DFT results

Crystal; Symmetry; System; Method; Remark; Result
AgAu2; Immm; -4.5% biaxial strain in the (001) plane; DFT (PBE); -; density of states within about 0.2 eV of the Fermi level 0.289 states/eV per atom
α-LiAlO2; R-3m; +2% biaxial strain in the (0001) plane, other dimensions held; HSE06@PBE; -; calculated band gap 7.40 eV
indium monoselenide; -; two-dimensional crystal, strained +1% along both in-plane axes; HSE06@PBE; -; calculated smallest direct gap 2.778 eV
Sn₇Se₆Te; C2/m, #12; -; DFT (PBEsol); -; formation energy -0.42 eV/atom
NbZr₃O₈; I4/mmm, #139; under 3 GPa pressure; DFT (PBE); -; density of states within about 0.4 eV of the Fermi level 0.336 states/eV per atom
K₂TaNbO₆; Amm2, #38; -; PBE0@PBE; -; calculated smallest direct gap 4.817 eV
In3GaTe2Se2; Cm; -; PBE0; -; calculated smallest direct gap 1.393 eV
ordered W₀.₅Mo₀.₅; Cmmm, #65; under biaxial strain of -3% in the (001) plane; EAM (force field); -; "energy relative to the unstrained cell 49.42 meV/atom; mean in-plane stress, positive in tension -17.51 GPa"
Mg7V; I4/mmm; +1.2% biaxial strain in the (110) plane; DFT (PBE); -; volume 21.7 Å³/atom
Mg3ZnO4; I4/mmm; -; PBE+D3(BJ); -; lowest optical phonon at the zone centre (negative if imaginary) -176.6 cm⁻¹
In₂AlGaSe₂Te₂; -; two-dimensional crystal; SCAN; -; electron effective mass 0.20 m_e
ordered ZnS₀.₄Te₀.₆; R3m, #160; -; r2SCAN meta-GGA; -; electron effective mass 0.17 m_e
CaBaZr₂O₆; Amm2, #38; -; rigid-ion Morse (force field); without LO-TO splitting; highest zone-center phonon 892 cm-1
zinc blende gallium nitride; F4̄3m, #216; under 1.5 GPa pressure; DFT-LDA; -; enthalpy relative to the P63/mmc structure -487.9 meV/atom
ordered In₀.₅Ga₀.₅N; Cm, #8; -; r2SCAN meta-GGA; -; formation energy -0.32 eV/atom
CaAl₂ZrO₆; Imm2, #44; -; DFT-LDA; -; calculated smallest direct gap 3.554 eV
CsKBr2; P-3m1; -0.75% biaxial strain in the (0001) plane; r2SCAN meta-GGA; -; "energy relative to the unstrained cell 0.403 meV/atom; mean in-plane stress, positive in tension -0.164 GPa"
chalcopyrite AgInS2; I-42d; -3% biaxial strain in the (110) plane; r2SCAN+rVV10; -; electron effective mass 0.13 m_e
Pt₂NiCd; C2/m, #12; -; PET-OMat-S (machine-learned potential); -; formation energy -0.12 eV/atom
SnSbCl; P3m1, #156; under 2 GPa pressure; rVV10; -; calculated band gap 0.00 eV
Zr4Cr2C3N3; P4mm; spins alternating (100) planes; DFT (PBE); -; "density of states within about 0.4 eV of the Fermi level 0.357 states/eV per atom; spin polarisation near the Fermi level -6.74 %; largest spin moment on one atom 2.449 μB; energy relative to the ferromagnetic start -26.74 meV per Cr atom"
Ge₂ZrSnO₆; R3m, #160; under 3 GPa pressure; DFT (PBEsol); -; volume 13.6 Å³/atom
Sc2CaTiO6; R3; -; SevenNet-l3i5 (machine-learned potential); -; bulk modulus 155 GPa
Ba2VSbO6; P4/mmm; -; DFT (PBEsol); -; calculated band gap 0.00 eV